Compound	System	Theory	Length of the new Ge-O bond in the product [Å]	Length of the new Ge-H bond in the product [Å]
Ge(111) surface with each topmost Ge atom bonded to one H atom	etch step (*Ge)3Ge(CH3) + H2O(g) → (*Ge)2Ge(CH3)(OH) + *GeH (H2O breaking the Ge-Ge back bond), periodic slab with a lateral area of 1.25 nm²	r²SCAN+rVV10	1.82	1.54